Simulation summary

LaCu₃P₂ [C2/m] was studied in DFT (r2SCAN), where its electronic DOS in a window of about ±0.4 eV centered on the Fermi energy equals 0.171 states/eV per atom, its arithmetic mean of the Voigt and Reuss shear moduli equals 35.68 GPa, its polycrystalline Young's modulus (Hill) equals 94.24 GPa, its Poisson's ratio (Voigt–Reuss–Hill average) equals 0.321, its speed of sound (longitudinal, polycrystalline) equals 4.528 km s⁻¹ and its polycrystalline shear wave velocity equals 2.326 km s⁻¹.